## AgPd4 [R-3m, #166]
r²SCAN results
G: 51 GPa
Young modulus: 138 GPa

## Cu5CsS3 [Pmma, #51]
r²SCAN results
G: 17 GPa
Young modulus: 44 GPa

## BiSb7Te12 [C2/m, #12]
r²SCAN results
G: 14 GPa
Young modulus: 35 GPa

## Bi4Sb2S9 [P21/m]
r2SCAN+rVV10 results
G: 19 GPa
Young modulus: 48 GPa

## NiRh3Al4 [P4/mmm]
r²SCAN results
G: 99 GPa
Young modulus: 257 GPa

## CoCu2TeO6 [I212121, #24]
r2SCAN+U results
G: 63 GPa
Young modulus: 167 GPa

## AlCu16Ba7O16 [I-42m, #121]
GGA-PBEsol results
G: 22 GPa
Young modulus: 61 GPa

## Li2TeCl6 [P-31m, #162]
r2SCAN+D4 results
G: 9 GPa
Young modulus: 22 GPa

## BeCu2SiSe4 [I-42m, #121]
r²SCAN results
G: 36 GPa
Young modulus: 94 GPa

## Pd2Ca2Si [Fdd2, #43]
LDA results
G: 30 GPa
Young modulus: 80 GPa

## double perovskite calcium magnesium tungstate
r²SCAN results
G: 87 GPa
Young modulus: 219 GPa

## NdCrO3 [Pnma]
r2SCAN+U+rVV10 results
G: 101 GPa
Young modulus: 259 GPa